First-principles data

(011)-oriented wurtz-kesterite Li$_2$Se$_4$SnZn surface | r²SCAN+rVV10 | surface energy: 0.41 J/m2
(001)-oriented Ge$_5$Rh$_3$Sc$_2$ surface [C2/c, #15] | r2SCAN meta-GGA | surface energy: 0.88 J/m2
LiVP2O7 [P21], (001) surface | r²SCAN+rVV10 | surface energy: 1.08 J/m2
(111)-oriented double perovskite Ca$_2$IrMgO$_6$ surface | r2SCAN meta-GGA | surface energy: 1.38 J/m2
(112)-oriented PV$_2$ surface [Pnma, #62] | r2SCAN meta-GGA | surface energy: 1.99 J/m2
Cs2AgBiBr6 [Fm-3m], (111) surface | r²SCAN+rVV10 | surface energy: 0.22 J/m2
(20$\bar{1}$)-oriented Cs$_2$F$_7$Pa surface [C2/c, #15] | r2SCAN meta-GGA | surface energy: 0.20 J/m2
(11$\bar{2}$2)-oriented Al$_3$CZr$_5$ surface [P6$_3$/mcm, #193] | r2SCAN meta-GGA | surface energy: 1.85 J/m2
(11$\bar{1}$)-oriented K$_4$O$_5$Os surface [C2, #5] | r2SCAN meta-GGA (remark: may be polar) | surface energy: 0.39 J/m2
(110)-oriented BiCY$_3$ surface [Cmmm, #65] | r²SCAN+rVV10 | surface energy: 0.95 J/m2
GdV2O4 [Pnma], (100) surface | r2SCAN meta-GGA | surface energy: 1.61 J/m2
(021)-oriented C$_3$Ti$_5$V surface [C2/m, #12] | r2SCAN meta-GGA | surface energy: 2.74 J/m2